DFT results

a-Si3N4 with 4.3 NH2/nm² and 4.3 NH/nm², reaction N-H* + MoCp2H2 → N-MoH(C5H5)2* + H2 (MoCp2H2 = bis(cyclopentadienyl)dihydridomolybdenum) at a full inhibitor layer of acetic acid (bound by AcOH + NH2* → C2H3O2* + NH3; 4.3 per nm²), 1.16 nm² cell by r²SCAN+rVV10 (remark: a spectator ligand has slipped on or left its metal; an unconfirmed saddle; one patch of a glass that a learned potential made; the slab has a lower form) → transition-state Bader charge of the reacting N atom -2.07 e, transition-state Bader charge of the reacting Mo atom 1.53 e
W native oxide, modeled as a-WO3 with 4.1 OH/nm², reaction Ru(tmm)(CO)3 → Ru(tmm)(CO)2* + CO (Ru(tmm)(CO)3 = tricarbonyl(trimethylenemethane)ruthenium) at a full inhibitor layer of 3-hexyne (bound by hexyne + H* → C6H11*; 2.7 per nm²), 1.46 nm² cell, gas at 10 Pa by transition-state theory on rev-vdW-DF2//r²SCAN+rVV10 (remark: not checked against measurements; from a constrained structure, not a true saddle; one patch of a glass that a learned potential made; with estimated vibrations) → base-10 logarithm of the per-site net rate in s⁻¹ at 150 °C, assuming no competing reactions -22.4, base-10 logarithm of the per-site net rate in s⁻¹ at 250 °C, assuming no competing reactions -18.3, base-10 logarithm of the per-site net rate in s⁻¹ at 350 °C, assuming no competing reactions -15.4
bare TiN(100), reaction MoCl5 → MoCl4* + Cl* at a full inhibitor layer of p-toluidine (bound by toluidine → C7H8N* + ½ H2; 5.6 per nm²), less one molecule per cell,, 1.78 nm² cell, gas at 10 Pa by transition-state theory on optB88-vdW//r²SCAN+rVV10 (remark: not checked against measurements; each molecule is taken to wait as the bound ion; from a constrained structure, not a true saddle; the adsorbed precursor is ionized, so this holds only at about one per cell; the product can fall back, so it assumes a further step that takes 1 s; the top may be a constrained point on the way into the layer; with estimated vibrations) → base-10 logarithm of the per-site net rate in s⁻¹ at 250 °C, assuming no competing reactions -17.7, base-10 logarithm of the per-site net rate in s⁻¹ at 400 °C, assuming no competing reactions -17.1, base-10 logarithm of the per-site net rate in s⁻¹ at 550 °C, assuming no competing reactions -16.7
bare Mo(110), (tert-butylimido)tris(dimethylamido)tantalum adsorbed on a full inhibitor layer of (dimethylamino)trimethylsilane (bound by SiMe3(NMe2) → SiC5H14N* + ½ H2; 2.0 per nm²), less one molecule per cell,, 1.54 nm² cell by transition-state theory on r²SCAN+rVV10 (remark: not checked against measurements; with estimated vibrations) → activation energy of non-dissociative desorption at 250 °C (Arrhenius) 2.71 eV, log10 of the pre-exponential factor for molecular desorption in s⁻¹ at 250 °C 23.2, log10 of the first-order rate constant for molecular desorption in s⁻¹ at 150 °C -9.1, log10 of the first-order rate constant for molecular desorption in s⁻¹ at 250 °C -2.9, log10 of the first-order rate constant for molecular desorption in s⁻¹ at 350 °C 1.3
Si0.5Ge0.5(100)-(2×1), with one Cl on each dimer atom, reaction PH2(tBu) → PH(tBu)* + H* (PH2(tBu) = (tert-butyl)phosphine), 1.22 nm² cell by rev-vdW-DF2//r²SCAN+rVV10 (remark: r2SCAN+rVV10 missed its lab check on barriers; one random arrangement of the alloy) → energy of the transition state with respect to the separated reactants 0.74 eV
clean (001) surface of C54-TiSi2, H2O adsorbed on a full inhibitor layer of butanal (bound by butanal → C4H7O* + H*; 3.8 per nm²), 1.57 nm² cell by transition-state theory on rev-vdW-DF2//r²SCAN+rVV10 (remark: r2SCAN+rVV10 missed its lab check on layers' densities and losses; the slab has a lower form) → activation energy of non-dissociative desorption at 250 °C (Arrhenius) 0.36 eV, log10 of the first-order rate constant for molecular desorption in s⁻¹ at 150 °C 10.1, log10 of the first-order rate constant for molecular desorption in s⁻¹ at 250 °C 10.9, log10 of the first-order rate constant for molecular desorption in s⁻¹ at 350 °C 11.5, log10 of the first-order rate constant for molecular desorption in s⁻¹ at 450 °C 11.8
hydroxylated rutile SnO2(110) surface, terminal OH density 4.7 nm⁻² and bridging OH density 4.7 nm⁻², tricarbonyl(trimethylenemethane)ruthenium adsorbed, 1.29 nm² cell, gas at 10 Pa by transition-state theory on r²SCAN+rVV10 (remark: not checked against measurements; sensitive to the slab's thickness) → lg θeq for molecular adsorption at 250 °C, with no reactions considered -8.4
a-HfO2 (6.7 OH/nm²), reaction O-H* + Hf(OiPr)4 → O-Hf(OiPr)3* + iPrOH (Hf(OiPr)4 = tetraisopropoxohafnium) at a full inhibitor layer of bis(dimethylamino)dimethylsilane (bound by SiMe2(NMe2)2 + H* → SiC4H12N* + C2H7N; 1.7 per nm²), less one molecule per cell,, 1.19 nm² cell, gas at 10 Pa by transition-state theory on HSE06-D3(BJ)//r²SCAN+rVV10 (remark: not checked against measurements; crowded by its periodic images; one patch of a glass that a learned potential made; with estimated vibrations) → activation energy of the reaction from the adsorbed state, from the local Arrhenius slope at 250 °C 0.33 eV, log k (base 10, k in s⁻¹) for the surface reaction from the adsorbed state at 250 °C 10.0
methylated amorphous SiO2 (a model of SiOCH), with 2.8 Si-CH3 and 1.4 OH per nm², carrying the product of O-H* + Mo(C6H6)2 → O-Mo(C6H6)(C6H6·H)*, reaction Mo(C6H6)(C6H6·H)* + H2 → MoH(C6H6)* + C6H6·H2, 1.45 nm² cell by HSE06-D3(BJ)//r²SCAN+rVV10 (remark: not checked against measurements; one patch of a glass that a learned potential made; the slab may have a lower form) → ΔE_rxn (separated reactants → adsorbed products) -0.05 eV, E(separated products) − E(separated reactants) 0.97 eV, reaction energy including product desorption, relative to the separated reactants, with the surface annealed 0.86 eV, by-product desorption energy 1.02 eV
bare Ru(0001) surface, tricarbonyl(trimethylenemethane)ruthenium adsorbed on a full inhibitor layer of butylamine (bound by BuNH2 → C4H10N* + ½ H2; 2.5 per nm²), less one molecule per cell,, 1.57 nm² cell by r²SCAN+rVV10 → closest Ru···Ru contact between the adsorbed molecule and the surface 2.60 angstrom
bare W(110) surface, reaction MoO2Cl2 → MoOCl2* + O* at a full inhibitor layer of aniline (bound by aniline → C6H6N* + ½ H2; 2.7 per nm²), 1.48 nm² cell, gas at 10 Pa by transition-state theory on r²SCAN+rVV10 (remark: not checked against measurements; a higher saddle may lie on the way; from a constrained structure, not a true saddle; other bonds change too; the product can fall back, so it assumes a further step that takes 1 s; with estimated vibrations) → base-10 logarithm of the per-site net rate in s⁻¹ at 250 °C, assuming no competing reactions 4.0, base-10 logarithm of the per-site net rate in s⁻¹ at 400 °C, assuming no competing reactions 3.4, base-10 logarithm of the per-site net rate in s⁻¹ at 550 °C, assuming no competing reactions 2.8
bare TaN(100) (cubic, distorted), reaction C2H3O2* → CH3* + CO2 at a full inhibitor layer of acetic acid (bound by AcOH → C2H3O2* + ½ H2; 5.2 per nm²), 1.54 nm² cell by transition-state theory on optB88-vdW//r²SCAN+rVV10 (remark: r2SCAN+rVV10 missed its lab check on layers' densities and losses; a higher saddle may lie on the way; a structure isn't fully relaxed; faster ways of decomposing weren't searched; the ideal slab's distortion is peculiar to this cell; with estimated vibrations) → base-10 logarithm of the per-site net rate in s⁻¹ at 150 °C, assuming no competing reactions -18.0, base-10 logarithm of the per-site net rate in s⁻¹ at 250 °C, assuming no competing reactions -12.0, base-10 logarithm of the per-site net rate in s⁻¹ at 350 °C, assuming no competing reactions -7.9, base-10 logarithm of the per-site net rate in s⁻¹ at 450 °C, assuming no competing reactions -4.9